DFT results

| Formula | System | Functional | Remark | ε(-1/-2) − E_VBM, 4H-SiC [eV] |
|---|---|---|---|---|
| interstitial C near the polar-face SiO2/4H-SiC interfaces, model 3 | SiO2/4H-SiC(0001) Si-face interface 1, 4.8 Å into the amorphous SiO2, neighbours 1 O, 1 Si at q = +2 and 1 O, 2 Si at q = -2 | TASK | one site in one model; one charge is only metastable; includes a wider rearrangement of the stack; not converged with the cell's size; its depth differs with its charge; the same calculation in HSE06 missed its lab check | 3.72 |